| Compound | Symmetry | System | Theory | Remark | Result |
|---|---|---|---|---|---|
| m-ZrO2 | - | Mo on the Zr site, N↑ − N↓ equivalent to 0 μB at q = +2 and 1 μB at q = +1 | DD-r2SCAN | - | transition level above valence band (+2/+1) 2.36 eV; transition level below conduction band (+2/+1) 3.65 eV |
| Mo | Im-3m, no. 229 | surface step with line direction [010] on the (100) plane, no reconstruction, monolayer-high, from the (701) vicinal surface with 10.9 Å wide terraces | DFT (PBEsol) | - | lowering of the step energy by relaxation (per period) 68 meV; number of missing neighbours per period (within 3.25 Å, beyond the terraces') 1; step period 3.13 Å; step height 1.56 Å |
| clean silicon(001)-2×1 with its top two layers of germanium | - | reaction PH3(g) → PH2* + H* (dissociative adsorption) at the two atoms of one dimer (bare Ge and bare Ge), 2.36 nm² surface cell | transition-state theory on HSE06-D3(BJ)//r2SCAN+rVV10 | r2SCAN+rVV10 missed its lab check on barriers | log10 of the rate constant of crossing the barrier in s⁻¹ (from the adsorbed state, 800 °C) 7.6; log10 of the rate constant of crossing the barrier in s⁻¹ (from the adsorbed state, 1000 °C) 8.4 |
| supported Co_5 cluster on 1L HfS2 (1T polytype) | - | unreacted with the surface | r2SCAN+rVV10 | this method missed its lab check; rests on an intact structure that is metastable against reacting with the surface; the flat form isn't level | energy of the heaped or upright form less the flat-lying form 0.40 eV |